Simulation summary

1. bixbyite yttrium sesquioxide, substitutional fluorine on the oxygen site adjacent to substitutional zirconium on the yttrium site, charge -1, spin 1/2, on the Y site with 6 O at a mean 2.28 Å, about C1 symmetry, nucleus: Y with 6 O at 2.24 to 2.39 Å, 3.77 Å from the atom with the most spin: HSE06 (remark: hardly checked against measurements for such a metal; the orbital term is left out, and may be large; the isotropic part lacks core polarization) ⁸⁹Y isotropic hyperfine coupling constant -26.9 MHz, ⁸⁹Y uniaxial hyperfine constant (A∥ − a_iso)/2 -3.00 MHz
2. unterminated amorphous Al₂O₃, one impact of a neutral 15 eV Ar atom, incident along the normal, on a line that passes 0.79 Å from O 0.6 Å below the top and 0.88 Å from Al 1.2 Å below the top, slab at 0 K: r2SCAN molecular dynamics (remark: one trajectory, not a mean; a learned potential made the glass) maximum depth d_max of Ar below the topmost host atom (negative above it) -0.20 Å, projectile–Al d_min over the whole run 1.76 Å, projectile–O d_min over the whole run 1.86 Å
3. Ga₂O₃ (amorphous), O atom (bonded to 3 Ga; 2.72 Å from the defect) at an O vacancy (charge +2; the missing O was bonded to 3 Ga; nearest metals Ga at 2.0 Å, Ga at 2.2 Å, Ga at 2.6 Å, Ga at 3.1 Å and Ga at 3.4 Å): LAK on r2SCAN geometries (remark: such values missed their lab check; a learned potential made the glass) electric quadrupole coupling constant C_Q of the O-17 nucleus 6.58 MHz
4. 4H-carborundum [P6₃mc, hexagonal], silicon antisite on the carbon site adjacent to oxygen at an interstitial site, 4H polytype, charge +1, spin 1/2, on the quasi-cubic site of C, about C1 symmetry, nucleus: C with 4 Si at 1.89 to 1.91 Å, 2.88 Å from the atom with the most spin: PBEsol on HSE06 geometries (remark: this charge is never the stable one) ¹³C isotropic hyperfine parameter a_iso 70.9 MHz, dipolar part of the ¹³C hyperfine interaction, (A∥ − A_iso)/2 13.0 MHz, Voronoi spin population of the atom 0.143 electrons
5. Nb in place of one Al atom in the top plane of the Al/Ru-terminated RuAl(110) surface: RPBE on rescaled rev-vdW-DF2 geometries (remark: the same calculation in rev-vdW-DF2 missed its lab check on pure metals) substitution energy of Nb for Al relative to bulk Nb and bulk Al 0.12 eV, solute segregation energy (zero at the corresponding site 4.2 Å deep, negative where this site is more stable) 0.31 eV
6. hydroxylated monoclinic ZrO2(-111), with 4.5 bridging OH per nm², N atom (in C4H13HfN2O; bonded to 2 C and Hf) of the adsorbed product of the step O-Hf(NMe2)3* + H2O → O-Hf(NMe2)2(OH)* + HNMe2 (earlier: Hf(NMe2)4 binds at O-H and loses NMe2 as HNMe2), coverage 0.75 per nm²: r2SCAN+rVV10 (remark: the product may have lower forms) N-C bond distance 1.45 Å, N-Hf bond distance 2.06 Å, height above the topmost non-hydrogen atom of the adsorbate-free surface 3.2 Å
7. silicon (100) surface in the 2×1 reconstruction with one hydrogen atom bonded to each dimer atom, C atom (in C5H5; bonded to H and 2 C, and to Si of the surface) of the adsorbed product of the step Si-H* + CoCp2 → Si-C5H5* + CoH(C5H5), coverage 0.85 per nm²: r2SCAN on r2SCAN+rVV10 geometries (remark: the product may have lower forms) C Bader charge (ground state) -0.68 e, Q_Bader of C (final state, incl. core-hole charge) -1.43 e, adsorbate's uptake of Bader electrons in response to core ionisation (overstates the charge transfer) 0.29
8. HfZrO₄ (hafnium zirconate) [Pc, monoclinic], substitutional nitrogen on the oxygen site adjacent to substitutional tungsten on the hafnium site, polar orthorhombic phase, Hf and Zr in alternate (001) planes, charge -1, spin 1, on the O site with 2 Hf and 2 Zr at a mean 2.19 Å, about C1 symmetry: DD-PBE0 on HSE06 geometries net unpaired spin on all hafnium atoms combined 0.04 electrons, net unpaired spin on all nitrogen atoms combined 0.07 electrons, net unpaired spin on all oxygen atoms combined 0.34 electrons, net unpaired spin on all tungsten atoms combined 1.48 electrons, net unpaired spin on all zirconium atoms combined 0.08 electrons
9. Sc filling a single Ni vacancy 4.4 Å beneath the δ-Ni₂Si(100) surface with Ni termination, axes b < a < c: BEEF-vdW on rescaled rev-vdW-DF2 geometries (remark: the same calculation in rev-vdW-DF2 missed its lab check on pure metals; the clean slab may be magnetic) Sc_Ni defect formation energy (μ_Sc from solid Sc, μ_Ni from ferromagnetic bulk Ni) 0.23 eV
10. InGaAs2, recoiling In atom, CuAu-ordered zinc blende structure, bonded to 4 As, 144-atom cell at 0 K, kicked about 3° off [-1-1-1], 67° from pointing at a bonded neighbour, on a line that passes 2.1 Å from the As atom 4.3 Å ahead: r2SCAN molecular dynamics (remark: may be off, as a trajectory didn't conserve energy well) maximum displacement of the primary knock-on atom after a recoil of 9.09 eV 5.20 Å
11. Ru(101̄0) with 1.1×10¹⁴ Cl/cm² on its terrace, etch step *RuO2 + *Cl → RuO2Cl(g) (the Ru is an adatom, and takes Cl from the terrace), 0.92 nm² cell: r2SCAN+rVV10 (remark: its electronic state is in doubt; r2SCAN+rVV10's magnetism here may be an artefact) r(Ru-Cl) at the TS, bond formed 3.17 Å, interatomic Ru-Cl distance in the activated complex (bond cleaved by the reaction) 3.62 Å, ω_imag at the TS, lower bound on its absolute value 64 cm-1
12. elementary step Ir(hfac)(CO)₂* → Ir(hfac)(CO)* + CO* on B-precovered Ir(111) (23.0 B/nm²), 1.61 nm² cell, hfac: hexafluoroacetylacetonate: harmonic transition-state theory on optB88-vdW//rev-vdW-DF2 (remark: the same calculation in rev-vdW-DF2 missed its lab check on clean surfaces' barriers; the surface itself rearranges; the layer rearranges into a higher form than its reference, and a lower one may exist; the layer has a lower arrangement that the search missed; the search may have missed a lower arrangement of the layer; may be too fast, as any rise to the separated fragments isn't counted) lg(k_fwd/s⁻¹) at 200 °C 5.9, lg(k_fwd/s⁻¹) at 300 °C 7.3, lg(k_fwd/s⁻¹) at 400 °C 8.4
13. β-Si3N4(0001) with 6.0 NH2 and 6.0 NH per nm², band of the Si-N stretch of NH2 bonded to Hf and Si (mixed with the Si-N stretch of NH bonded to Hf and Si; symmetric Si-N stretch of N bonded to Hf and two Si; the higher in wavenumber of 2 such; 2 modes per cell) at the reacting site after the step N-H* + N-HfCl3* → (N)2HfCl2* + HCl (earlier: HfCl4 binds at N-H and loses Cl as HCl), 1.5 nm² cell: PBEsol (remark: such values missed their lab check in r2SCAN+rVV10; another conformer than in r2SCAN+rVV10; the product may have lower forms) harmonic band position averaged over modes with intensities as weights 798 cm-1
14. first transition state in the aqueous cleavage of the Si-O bond of Si(CH3)2-O in the ring Si(CH3)2O(SiH2O) (a cluster model of a low-k organosilicate) by HF, 3 further explicit waters, etchant at 1 mol/L, associative path; at this point: Si-F forms and H transfer: B3LYP-D4/C-PCM (remark: a structure keeps a stray imaginary mode) internuclear distance of the scissile Si–O bond to the leaving group 1.770 Å, imaginary-mode frequency ν_i (magnitude) 181 cm-1, length of the partially formed Si-F bond 2.323 Å, bond angle between the attacking and departing groups 165 deg
15. La,H-codoped polar orthorhombic ZrO₂ (Pca2₁) with La on 3.12% of cation sites and H on 1.56% of anion sites, stress-free, one quasi-random Zr31LaO63H cell, uniform polarization reversal through the tetragonal structure: LDA (remark: the same calculation in r2SCAN+rVV10 missed its lab check; real films switch at far lower fields) intrinsic coercive field for forward switching, from the steepest slope of the energy path 9.7 MV/cm, intrinsic coercive field for backward switching, from the steepest slope of the energy path 9.0 MV/cm
16. cubic La2O3 [Ia-3], B on O's site: HSE06 (remark: an unsure finite-size correction) luminescence band width at room temperature for capture of a hole by the defect with charge +4 0.52 eV